DFT results

[r²SCAN] CuGa3Y (#107): calculated bandgap = 0.00 eV